Within PBEsol, GeSn2SiO8 [P2/m, monoclinic] is found to have a directionally averaged hole effective mass (harmonic mean) of 1.371 m₀, a GH of 115.3 GPa, a VRH-averaged elastic modulus E of 295.4 GPa, a Γ-point frequency of the computational cell's topmost phonon branch of 835.2 cm-1 and a mixing energy relative to GeSi3O8 and GeSn3O8 in the P2/m structure of 65.59 meV per atom.
Bi6Sb2SeSTe10 [P1] was studied in PBE+D3(BJ) (remark: doubtful: the gap is so narrow that the bands may be inverted), where its directionally averaged hole effective mass (harmonic mean) equals 0.104 m₀.
Within rev-vdW-DF2, ScGe2SbSe5 [P3m1] (remark: doubtful) is found to have a directionally averaged hole effective mass (harmonic mean) of 0.926 m₀.
Within r2SCAN+rVV10, SnBiSbTe4 [R3m, rhombohedral] is found to have a directionally averaged hole effective mass (harmonic mean) of 0.065 m₀.
Al4AsPSb2 [P-42m, tetragonal] was studied in r2SCAN+D3(BJ), where its directionally averaged hole effective mass (harmonic mean) equals 0.247 m₀ and its mixing energy relative to Al2AsSb and Al2PSb in the P-4m2 structure equals 1.027 meV per atom.
Within LDA, Cd3ZnTeSSe2 [Cm, monoclinic] is found to have a directionally averaged hole effective mass (harmonic mean) of 0.160 m₀, a GH of 18.82 GPa, a VRH-averaged elastic modulus E of 51.09 GPa, a Γ-point frequency of the computational cell's topmost phonon branch of 276.1 cm-1 and a mixing energy relative to Cd3ZnS2Se2 and Cd3ZnTe2Se2 in the Cmm2 structure of 10.92 meV per atom.
Within PBE+D3(BJ), In6Te2SeS3 [Cm, monoclinic] (remark: doubtful: the gap is so narrow that the bands may be inverted) is found to have a directionally averaged hole effective mass (harmonic mean) of 0.165 m₀.
Cs2Pb2Br5Cl [I4/mmm] was studied in PBEsol, where its directionally averaged hole effective mass (harmonic mean) equals 0.141 m₀.
InAlO3 [Cm, monoclinic] was studied in PBEsol (remark: doubtful), where its directionally averaged hole effective mass (harmonic mean) equals 3.342 m₀.
A 2D sheet of Ge4NF4Cl [Cm, monoclinic] (2 monolayers) was studied in rVV10 (remark: doubtful), where its directionally averaged hole effective mass (harmonic mean) equals 2.312 m₀.
Cs4Li2InGaCl12 [I4/mmm, tetragonal] was studied in PBE, where its directionally averaged hole effective mass (harmonic mean) equals 1.672 m₀.
A sheet of In3Al3Se4Te2 was studied in r2SCAN+rVV10, where its directionally averaged hole effective mass (harmonic mean) equals 0.282 m₀.